Calculated properties

Q: What does PBEsol give for Ca4Zn3Si (space group Pmm2, No. 25)?
A: The theoretical density is 3.20 g/cm^3, the energy relative to competing phases is 42 meV per atom and the density of states at the Fermi energy is 0.64 per eV per atom.

Task: estimate the r²SCAN result for Nb2Mn3Al (space group P6_3/mmc, No. 194).
Answer: theoretical density 7.07 g/cm^3, energy relative to competing phases -16 meV per atom, E_coh 4.55 eV/atom and density of states at the Fermi energy 0.57 per eV per atom

Q: What does r²SCAN give for Mn5Co4Al9 (space group C2/m, No. 12)?
A: The theoretical density is 5.53 g/cm^3, the E_coh is 4.13 eV/atom and the density of states at the Fermi energy is 0.347 per eV per atom.

Task: estimate the r²SCAN result for AlRuO4 (space group I41md).
Answer: theoretical density 5.44 g/cm^3, energy relative to competing phases -11 meV per atom and E_coh 5.53 eV/atom

Q: What does r²SCAN give for Ir2ZnAl (space group P4/mmm, No. 123)?
A: The theoretical density is 14.73 g/cm^3, the energy relative to competing phases is -4 meV per atom, the E_coh is 5.51 eV/atom and the density of states at the Fermi energy is 0.21 per eV per atom.

Q: What does r2SCAN+U give for Ca16InV15O48 (space group P-1, No. 2)?
A: The theoretical density is 4.36 g/cm^3 and the energy relative to competing phases is 13 meV per atom.

Q: What does r²SCAN give for Sr3LaO4 (space group C2/m)?
A: The theoretical density is 5.66 g/cm^3, the energy relative to competing phases is 61 meV per atom, the E_coh is 5.53 eV/atom and the density of states at the Fermi energy is 0.21 per eV per atom.

Q: What does r²SCAN give for Co3Ga2Al2 (space group R-3m, No. 166)?
A: The theoretical density is 6.81 g/cm^3, the energy relative to competing phases is 92 meV per atom, the E_coh is 4.17 eV/atom and the density of states at the Fermi energy is 0.46 per eV per atom.

Q: What does r2SCAN+rVV10 give for MgCr2O4 (space group Fd-3m)?
A: The theoretical density is 4.45 g/cm^3, the energy relative to competing phases is -37 meV per atom and the E_coh is 5.64 eV/atom.
In experiments on it, the density is 4.39 g/cm³ (spinel, specific gravity).

Task: estimate the r2SCAN+rVV10 result for CuMgInTe3 (space group I-42d, No. 122).
Answer: theoretical density 5.23 g/cm^3, energy relative to competing phases 17 meV per atom and E_coh 3.23 eV/atom

Task: estimate the r2SCAN+rVV10 result for CsNaS (space group P4/nmm, No. 129).
Answer: theoretical density 3.52 g/cm^3, energy relative to competing phases -48 meV per atom and E_coh 2.99 eV/atom

Q: What does r²SCAN give for Na15Sn4 (space group I-43d, No. 220)?
A: The theoretical density is 2.44 g/cm^3, the energy relative to competing phases is -27 meV per atom, the E_coh is 1.75 eV/atom and the density of states at the Fermi energy is 0.57 per eV per atom.

Task: estimate the r²SCAN result for Cd2ZnSe3 (space group Imm2, No. 44).
Answer: theoretical density 5.48 g/cm^3, energy relative to competing phases 9 meV per atom and E_coh 2.65 eV/atom

Q: What does BEEF-vdW give for Pt3Ag2 (space group R-3m, No. 166)?
A: The theoretical density is 15.91 g/cm^3, the energy relative to competing phases is 20 meV per atom and the density of states at the Fermi energy is 0.87 per eV per atom.

Task: estimate the r²SCAN result for EuMn2O5 (space group Pbam, No. 55).
Answer: theoretical density 6.33 g/cm^3, energy relative to competing phases -28 meV per atom, E_coh 5.36 eV/atom and density of states at the Fermi energy 0.49 per eV per atom
In the lab, it shows a density of 6.32 g/cm³ (X-ray).

Q: What does r²SCAN give for Ru2Zn2B (space group Cmcm, No. 63)?
A: The theoretical density is 9.25 g/cm^3, the energy relative to competing phases is 65 meV per atom, the E_coh is 4.52 eV/atom and the density of states at the Fermi energy is 0.63 per eV per atom.

Task: estimate the r²SCAN result for CsTl5Bi2 (space group Immm, No. 71).
Answer: theoretical density 8.74 g/cm^3, energy relative to competing phases 44 meV per atom, E_coh 2.08 eV/atom and density of states at the Fermi energy 0.39 per eV per atom

Q: What does r2SCAN+D4 give for AsTe (space group P-3m1)?
A: The theoretical density is 6.26 g/cm^3, the energy relative to competing phases is 40 meV per atom and the density of states at the Fermi energy is 0.04 per eV per atom.

Task: estimate the r²SCAN result for CsCl-type TiFe.
Answer: theoretical density 6.79 g/cm^3, E_coh 4.90 eV/atom and density of states at the Fermi energy 0.187 per eV per atom
In experiments on it, the density is 6.5 g/cm³ (CsCl type).

Q: What does LDA give for Ti5Si (space group R32, No. 155)?
A: The theoretical density is 4.86 g/cm^3, the energy relative to competing phases is 46 meV per atom and the density of states at the Fermi energy is 0.87 per eV per atom.

Task: estimate the r2SCAN+rVV10 result for MgHgCd2Te4 (space group I-42m, No. 121).
Answer: theoretical density 5.81 g/cm^3, energy relative to competing phases 7 meV per atom and E_coh 2.45 eV/atom

Q: What does r2SCAN+U+rVV10 give for Cs3Mo2Cl9 (space group P6_3/mmc, No. 194)?
A: The theoretical density is 3.70 g/cm^3 and the energy relative to competing phases is -79 meV per atom.

Task: estimate the r²SCAN result for gadolinium scandium oxide (GdScO3) (space group Pnma, No. 62).
Answer: theoretical density 6.65 g/cm^3, energy relative to competing phases -6 meV per atom and E_coh 7.10 eV/atom
Experiment gives it a density of 6.638 g/cm³ (perovskite, from unit-cell volume).

Task: estimate the r2SCAN+rVV10 result for MoRe2Se4 (space group P1, No. 1).
Answer: theoretical density 8.83 g/cm^3, energy relative to competing phases 9 meV per atom and E_coh 5.23 eV/atom